DFT (r2SCAN) run on H interstitial in amorphous InGaZnO4, +1 charge state, hydroxyl O coordinated to Ga (2.11 Å), Zn (2.11 Å) and In (2.19 Å), H 2.42 Å from its second-nearest O (remark: a learned potential made the glass; this method's wavenumbers just missed their lab check) finished: harmonic O-H stretch wavenumber = 3706 cm-1, O-H bond length = 0.969 Å, Bader charge of H = 0.59 e